Calculated properties

PBEsol gives the step running along the [1$\bar{1}$0] direction on the (110) facet of RuAl in Pm$\bar{3}$m (single-height step on vicinal (5 5 $\bar{1}$) with 14.9 Å wide terraces, no reconstruction, PBEsol lowest-energy edge at midpoint chemical potentials, minimum coordination number 7 at Al, 0.5 extra Al atoms per repeat unit with respect to the bulk and terraces, at the Al site with coordination number 7 within 3.09 Å) a displacement Δz from the ideal bulk site along the outward normal of the vicinal surface of -0.15 Å and an average relative bond-length change Δd/d$_{bulk}$ of -2.5 %.